r2SCAN meta-GGA predicts that RbSc5Te4Se4 [Cm] has a minimum first-shell coordination distance d_min of Rb of 3.732 Å and a d_max from Rb to its first coordination shell of 4.177 Å.